Simulation summary

Within r²SCAN ΔSCF on r²SCAN+rVV10 geometries, an F atom (bonded to In of the surface; one of 2 alike) of reacted SF6 (split into F3S (with no bond to the surface), 2 × F (on In) and F (on P)) on bare InP(110) (coverage 0.68 per nm²) (remark: not checked against measurements; other products may be lower) is found to have a F 1s binding energy shift relative to F bonded to S in gas-phase SF$_6$ of -5.91 eV, an initial-state term of ΔE$_B$(F 1s) relative to F attached to S in SF$_6$ gas of -2.76 eV and a F 1s core-level shift minus its initial-state part, relative to F bonded to S in gas-phase SF$_6$ of -3.15 eV.
An F atom (bonded to I, and to Cu of the surface; F-I 2.13 Å, F-surface Cu 2.12 Å; one of 2 alike) of intact adsorbed IF5 on Cu(111) (clean surface) (θ = 1.14 nm⁻²) was studied in r²SCAN ΔSCF on r²SCAN+rVV10 geometries (remark: not checked against measurements; partly dissociated, with a bond stretched by over 18%), where its ΔE$_B$(F 1s) + Φ(adsorbate-free surface), relative to the average over 5 F bonded to I in gaseous IF$_5$ equals -4.93 eV, its initial-state part of the F 1s shift (relative to F bonded to I in gaseous IF5, a mean over 5 such atoms, after adding the adsorbate-free surface's work function) equals -1.73 eV and its final-state (screening) part of the F 1s shift (relative to F bonded to I in gaseous IF5, a mean over 5 such atoms, after adding the adsorbate-free surface's work function) equals -3.20 eV.
An F atom (bonded to Cl; accepting an H bond from N; one of 3 alike) of intact adsorbed ClF3 on dimerized Si(100) (2×1) fully covered by NH$_2$/H pairs, one per dimer, with the NH$_2$ groups in line along one side of the row (θ = 0.85 nm⁻²) was studied in r²SCAN ΔSCF on r²SCAN+rVV10 geometries (remark: not checked against measurements; at best metastable, as a reacted form is lower; less sure, as electrons probably drifted into a level that the hole pulls down), where its E$_B$(F 1s) minus mean E$_B$ of the 3 F bonded to Cl in gaseous ClF$_3$ equals -4.94 eV and its core-hole screening (final-state) term of the F 1s shift relative to F bonded to Cl in gaseous ClF$_3$, a 3-atom average equals -2.48 eV.
An F atom (in a molecule with no bond to the surface; bonded to Cl; accepting an H bond from O; one of 2 alike) of intact adsorbed ClF3 on α-cristobalite SiO$_2$(101) surface with 2.4 OSi(CH3)3 and 2.4 OH groups per nm² (θ = 0.61 nm⁻²) was studied in r²SCAN ΔSCF on r²SCAN+rVV10 geometries (remark: not checked against measurements; one of several forms of this termination; at best metastable, as a reacted form is lower), where its F 1s chemical shift referenced to F bonded to Cl in gas-phase ClF$_3$ (F–Cl 1.71 Å) equals -2.15 eV, its initial-state part of the F 1s shift (relative to F bonded to Cl in gaseous ClF3, F-Cl 1.71 Å) equals -0.73 eV and its final-state (screening) part of the F 1s shift (relative to F bonded to Cl in gaseous ClF3, F-Cl 1.71 Å) equals -1.42 eV.
An F atom (in C4F4; bonded to C; F-C 1.30 Å) of reacted hexafluorobutadiene (split into C4F4 (on Hf and O) and 2 × F (on Hf)) on clean monoclinic HfO$_2$(001) slab (θ = 0.95 nm⁻²) was studied in HSE06 ΔSCF on r²SCAN+rVV10 geometries (remark: not checked against measurements; the surface is metastable, as it has a lower form; other products may be lower), where its F 1s chemical shift referenced to F bonded to C in gas-phase C$_4$F$_6$ (F–C 1.31 Å) equals -0.71 eV.
An F atom (in F3Si; bonded to Si; one of 2 alike) of reacted SiF4 (split into F3Si (on N and Si) and F (on Si)) on clean β-Si$_3$N$_4$(0001) slab (θ = 0.67 nm⁻²) was studied in r²SCAN ΔSCF on r²SCAN+rVV10 geometries (remark: not checked against measurements; the surface is metastable, as it has a lower form; other products may be lower), where its F 1s binding energy shift relative to F bonded to Si in gas-phase SiF$_4$ equals -1.38 eV, its initial-state term of ΔE$_B$(F 1s) relative to F attached to Si in SiF$_4$ gas equals 0.33 eV and its F 1s core-level shift minus its initial-state part, relative to F bonded to Si in gas-phase SiF$_4$ equals -1.71 eV.
Within PBEsol ΔSCF on r²SCAN+rVV10 geometries, an F atom (in F4Mo; bonded to Mo; F-Mo 1.85 Å; one of 2 alike) of reacted MoF6 (split into F4MoO (with O from the slab, on O and Ti) and 2 × F (on Ti)) on pristine (110) facet of rutile-type TiO$_2$ (θ = 0.87 nm⁻²) (remark: not checked against measurements; other products may be lower) is found to have a F 1s binding energy shift relative to F bonded to Mo in gas-phase MoF$_6$ of -3.00 eV.
Within all-electron r²SCAN ΔSCF on r²SCAN+rVV10 geometries, an F atom (bonded to C; one of 4 alike) of gaseous tetrafluoroethylene (C2F4) (single molecule in vacuum) is found to have a F 1s binding energy shift relative to F bonded to H in gas-phase HF of 0.55 eV.
Within HSE06 ΔSCF on r²SCAN geometries, Be on Si's site next to F on C's site in 4H-SiC in P63mc (4H polytype, charge -1, on the C site with 4 Si at 1.89 Å and the Si site with 4 C at 1.89 to 1.90 Å, atom: F with 1 Si at 1.67 Å and 1 Be at 1.93 Å, part of the defect) (remark: such values missed their lab check, which had only other elements) is found to have a F 1s binding energy minus that of fluorine substituting for carbon in charge state +1 of -1.83 eV.
Within HSE06 ΔSCF on r²SCAN+rVV10 geometries, an F atom (bonded to Si of the surface; F-surface Si 1.59 Å) of reacted ClF3 (split into Cl (on Si) and 3 × F (on Si)) on Si$_{0.5}$Ge$_{0.5}$(100) with Si–OH and Ge–H on every dimer, alternating sides along the dimer row (θ = 0.82 nm⁻²) (remark: not checked against measurements; one random arrangement of the alloy; other products may be lower) is found to have an E$_B$(F 1s) minus mean E$_B$ of the 3 F bonded to Cl in gaseous ClF$_3$ of -2.34 eV.
An F atom (bonded to 2 Al of the surface) of reacted F2 (split into 2 × F (on Al)) on clean (10-10) surface of AlN (θ = 1.08 nm⁻²) was studied in PBEsol ΔSCF on r²SCAN+rVV10 geometries (remark: not checked against measurements; other products may be lower), where its F 1s core-level shift with respect to F bound to another F in gaseous F$_2$ equals -5.22 eV.
An F atom (bonded to Ta; accepting an H bond from O; one of 5 alike) of intact adsorbed TaF5 on hydroxylated α-Al2O3(0001), with 15.3 bridging OH per nm² (coverage 0.73 per nm²) was studied in HSE06 ΔSCF on r²SCAN+rVV10 geometries (remark: not checked against measurements; a bond of the surface opens), where its E$_B$(F 1s) minus mean E$_B$ of the 5 F bonded to Ta in gaseous TaF$_5$ equals -2.93 eV.
An F atom (bonded to W, and to Ga of the surface; F-W 2.17 Å, F-surface Ga 1.92 Å) of intact adsorbed WF6 on clean (10-10) surface of GaN (θ = 1.01 nm⁻²) was studied in HSE06 ΔSCF on r²SCAN+rVV10 geometries (remark: not checked against measurements; partly dissociated, with a bond stretched by over 18%), where its F 1s binding energy shift relative to F bonded to W in gas-phase WF$_6$ equals -3.48 eV.
Within RPBE ΔSCF on r²SCAN+rVV10 geometries, an F atom (bonded to Ta; F-Ta 1.87 Å) of intact adsorbed TaF5 on Ru(0001) (clean surface) (θ = 0.99 nm⁻²) (remark: not checked against measurements) is found to have a ΔE$_B$(F 1s) + Φ(adsorbate-free surface), relative to the average over 5 F bonded to Ta in gaseous TaF$_5$ of -3.68 eV.
An F atom (bonded to C; one of 3 alike) of intact adsorbed hexafluorobutadiene on W(110) (clean surface) (θ = 0.88 nm⁻²) was studied in r²SCAN ΔSCF on r²SCAN+rVV10 geometries (remark: not checked against measurements; at best metastable, as a reacted form is lower), where its ΔE$_B$(F 1s) + Φ(adsorbate-free surface), relative to the average over 3 F bonded to C in gaseous C$_4$F$_6$ equals -3.62 eV, its initial-state part of the F 1s shift (relative to F bonded to C in gaseous C4F6, a mean over 3 such atoms, after adding the adsorbate-free surface's work function) equals -0.89 eV and its final-state (screening) part of the F 1s shift (relative to F bonded to C in gaseous C4F6, a mean over 3 such atoms, after adding the adsorbate-free surface's work function) equals -2.73 eV.
An F atom (bonded to Si) of intact adsorbed SiF2 on Mo(110) (clean surface) (θ = 0.89 nm⁻²) was studied in r²SCAN ΔSCF on r²SCAN+rVV10 geometries (remark: not checked against measurements), where its F 1s BE shift (after adding the work function of the surface without adsorbates, reference: F attached to Si in SiF$_2$ vapor) equals -3.18 eV, its F 1s BE shift, initial-state part (adsorbate-free surface WF added, reference: F bonded to Si in gas-phase SiF$_2$) equals -0.51 eV and its electronic relaxation part of the work-function-corrected fluorine 1s XPS shift vs. F attached to Si in SiF$_2$ vapour (Φ of the adsorbate-free surface added) equals -2.67 eV.
Within r²SCAN ΔSCF on r²SCAN+rVV10 geometries, an F atom (bonded to Ti of the surface; one of 3 alike) of reacted ClF3 (split into Cl (on Ti) and 3 × F (on Ti)) on clean (100) surface of TiN (θ = 0.86 nm⁻²) (remark: not checked against measurements; other products may be lower) is found to have a ΔE$_B$(F 1s) + Φ(adsorbate-free surface), relative to the average over 3 F bonded to Cl in gaseous ClF$_3$ of -6.53 eV, an initial-state part of the F 1s shift (relative to F bonded to Cl in gaseous ClF3, a mean over 3 such atoms, after adding the adsorbate-free surface's work function) of -3.87 eV and a final-state (screening) part of the F 1s shift (relative to F bonded to Cl in gaseous ClF3, a mean over 3 such atoms, after adding the adsorbate-free surface's work function) of -2.66 eV.
An F atom (bonded to Mo; F-Mo 1.83 Å; one of 2 alike) of intact adsorbed MoF6 on bare wurtzite ZnO(10-10) (coverage 0.75 per nm²) was studied in PBEsol ΔSCF on r²SCAN+rVV10 geometries (remark: not checked against measurements; at best metastable, as a reacted form is lower; a bond of the surface opens; less sure, as electrons probably drifted into a level that the hole pulls down), where its F 1s binding energy shift relative to F bonded to Mo in gas-phase MoF$_6$ equals -3.03 eV.
An F atom (bonded to W, and to Al of the surface; one of 3 alike) of intact adsorbed WF6 on Al(111) (clean surface) (θ = 0.91 nm⁻²) was studied in PBEsol ΔSCF on r²SCAN+rVV10 geometries (remark: not checked against measurements; partly dissociated, with a bond stretched by over 18%; at best metastable, as a reacted form is lower), where its F 1s BE shift (after adding the work function of the surface without adsorbates, reference: F attached to W in WF$_6$ vapor) equals -4.06 eV.
Within PBEsol ΔSCF on r²SCAN+rVV10 geometries, an F atom (bonded to Ta; F-Ta 1.88 Å) of intact adsorbed TaF5 on clean (110) surface of RuAl (θ = 1.00 nm⁻²) (remark: not checked against measurements; a charge-transfer final state, so the main line may lie higher) is found to have a ΔE$_B$(F 1s) + Φ(adsorbate-free surface), relative to the average over 5 F bonded to Ta in gaseous TaF$_5$ of -4.20 eV.
An F atom (bonded to Ta of the surface; F-surface Ta 1.91 Å; one of 3 alike) of reacted hexafluorobutadiene (split into C4F2 (on N and Ta) and 4 × F (on Ta)) on bare cubic TaN(100), distorted (coverage 0.65 per nm²) was studied in r²SCAN ΔSCF on r²SCAN+rVV10 geometries (remark: not checked against measurements; the thin slab distorts; the surface is metastable, as it has a lower form; the slab is probably too thin, so it may be 0.4 eV off; other products may be lower), where its ΔE$_B$(F 1s) + Φ(adsorbate-free surface), relative to the average over 6 F bonded to C in gaseous C$_4$F$_6$ equals -6.95 eV, its initial-state part of the F 1s shift (relative to F bonded to C in gaseous C4F6, a mean over 6 such atoms, after adding the adsorbate-free surface's work function) equals -3.77 eV and its final-state (screening) part of the F 1s shift (relative to F bonded to C in gaseous C4F6, a mean over 6 such atoms, after adding the adsorbate-free surface's work function) equals -3.18 eV.
Within HSE06 ΔSCF on r²SCAN+rVV10 geometries, an F atom (bonded to Mg of the surface; one of 2 alike) of reacted NF3 (split into FN (on Mg and O) and 2 × F (on Mg)) on clean (100) surface of MgO (θ = 0.71 nm⁻²) (remark: not checked against measurements; other products may be lower; less sure, as electrons probably drifted into a level that the hole pulls down) is found to have a F 1s binding energy shift relative to F bonded to N in gas-phase NF$_3$ of -8.11 eV.
Within r²SCAN ΔSCF on r²SCAN+rVV10 geometries, an F atom (bonded to Si; F-Si 1.63 Å) of intact adsorbed SiF4 on clean monoclinic ZrO$_2$(-111) slab (θ = 0.75 nm⁻²) (remark: not checked against measurements; at best metastable, as a reacted form is lower) is found to have a F 1s binding energy shift relative to F bonded to Si in gas-phase SiF$_4$ of -4.07 eV, an initial-state term of ΔE$_B$(F 1s) relative to F attached to Si in SiF$_4$ gas of -2.26 eV and a F 1s core-level shift minus its initial-state part, relative to F bonded to Si in gas-phase SiF$_4$ of -1.81 eV.
Within r²SCAN ΔSCF on r²SCAN+rVV10 geometries, an F atom (in C4F5; bonded to C; F-C 1.40 Å) of reacted hexafluorobutadiene (split into C4F5 (on Ni and Si) and F (on Si)) on clean NiSi(010) (Pnma setting, b the shortest axis) (θ = 0.89 nm⁻²) (remark: not checked against measurements; the thin slab distorts; the surface is metastable, as it has a lower form; other products may be lower) is found to have a ΔE$_B$(F 1s) + Φ(adsorbate-free surface), relative to gaseous C$_4$F$_6$ F bonded to C at 1.35 Å of -4.02 eV, an initial-state part of the F 1s shift (relative to F bonded to C in gaseous C4F6, F-C 1.35 Å, after adding the adsorbate-free surface's work function) of -1.46 eV and a final-state (screening) part of the F 1s shift (relative to F bonded to C in gaseous C4F6, F-C 1.35 Å, after adding the adsorbate-free surface's work function) of -2.56 eV.